Computed values

At the PBE0-D3(BJ)//ωB97X-D3(BJ) level, the gas-phase ion-pair formation e⁻ + SnMe(OH)2 → SnMe(OH)⁺ + OH⁻ + e⁻ (remark: not checked against measurements) shows a minimum energy thermochemically required for the reaction at 0 K of 8.94 eV. According to CCSD(T)//ωB97X-D3(BJ), the gas-phase dissociative ionization e⁻ + AlCl(NHMe) → Al(NHMe) + Cl⁺ + 2 e⁻ (remark: not checked against measurements) has a minimum energy thermochemically required for the reaction at 0 K of 16.21 eV. According to B2GP-PLYP-D3(BJ)//ωB97X-D3(BJ), the gas-phase dissociative electron attachment e⁻ + mmp → CH3OCH2C(O)CH3 + CH3⁻ (parent molecule: 1-methoxy-2-methyl-2-propoxyl radical) (remark: not checked against measurements) has a minimum energy thermochemically required for the reaction at 0 K of 0.13 eV. At the CCSD(T)//ωB97X-D3(BJ) level, dissociative ionization of gas-phase WH2F2 by electron impact to give WH2F⁺ + F + 2e⁻ (remark: not checked against measurements; a ground state's spin is unsure) shows a minimum energy thermochemically required for the reaction at 0 K of 14.28 eV. At the ωB97M-V//ωB97X-D3(BJ) level, the gas-phase ion-pair formation e⁻ + BeI → Be⁺ + I⁻ + e⁻ (remark: not checked against measurements) shows a minimum energy thermochemically required for the reaction at 0 K of 8.23 eV. At the ωB97M-V//ωB97X-D3(BJ) level, the dissociation of an isolated CrF5 molecule into CrF4 and F⁻ upon capture of a free electron (remark: not checked against measurements) shows a minimum energy thermochemically required for the reaction at 0 K of -2.36 eV. According to PBE0-D3(BJ)//ωB97X-D3(BJ), the gas-phase dissociative electron attachment e⁻ + CF3C≡CF → C3F3⁻ + F (parent molecule: tetrafluoropropyne) (remark: not checked against measurements) has a minimum energy thermochemically required for the reaction at 0 K of 2.82 eV. At the CCSD(T)//ωB97X-D3(BJ) level, the gas-phase dissociative electron attachment e⁻ + SnHMe3 → SnHMe2 + CH3⁻ (remark: not checked against measurements) shows a minimum energy thermochemically required for the reaction at 0 K of 2.93 eV. According to CCSD(T)//ωB97X-D3(BJ), the gas-phase dissociative electron attachment e⁻ + AuI2 → AuI + I⁻ (remark: not checked against measurements; includes a large, rough spin-orbit shift) has a minimum energy thermochemically required for the reaction at 0 K of -1.17 eV. At the PBE0-D3(BJ)//ωB97X-D3(BJ) level, the gas-phase ion-pair formation e⁻ + Si(O)HMe → Si(O)H⁺ (rearranged) + CH3⁻ + e⁻ (remark: not checked against measurements) shows a minimum energy thermochemically required for the reaction at 0 K of 9.96 eV. At the PBE0-D3(BJ)//ωB97X-D3(BJ) level, dissociative ionization of gaseous Cu(C2H4) to Cu + C2H4⁺ + 2 e⁻ by electron impact (remark: not checked against measurements) shows a minimum energy thermochemically required for the reaction at 0 K of 10.45 eV. According to r²SCAN-D4//ωB97X-D3(BJ), the gas-phase dissociative ionization e⁻ + n-C5H12 → nPr + C2H5⁺ + 2 e⁻ (parent molecule: pentane) has a minimum energy thermochemically required for the reaction at 0 K of 11.59 eV. At the B2GP-PLYP-D3(BJ)//ωB97X-D3(BJ) level, the dissociation of an isolated C2HF5 molecule into C2F5 and H⁻ upon capture of a free electron (parent molecule: pentafluoroethane) (remark: not checked against measurements) shows a minimum energy thermochemically required for the reaction at 0 K of 3.78 eV. According to B2GP-PLYP-D3(BJ)//ωB97X-D3(BJ), the gas-phase ion-pair formation e⁻ + IrCp(CO)(PH3) → Ir(CO)(PH3)⁺ + Cp⁻ + e⁻ (remark: not checked against measurements) has a minimum energy thermochemically required for the reaction at 0 K of 9.95 eV. According to CCSD(T)//ωB97X-D3(BJ), the gas-phase dissociative ionization e⁻ + GeH3Et → GeH2Et⁺ + H + 2 e⁻ (remark: not checked against measurements) has a minimum energy thermochemically required for the reaction at 0 K of 10.83 eV. At the r²SCAN-D4//ωB97X-D3(BJ) level, the gas-phase ion-pair formation e⁻ + SiCpMe2 → SiCpMe⁺ + CH3⁻ + e⁻ (remark: not checked against measurements) shows a minimum energy thermochemically required for the reaction at 0 K of 9.20 eV.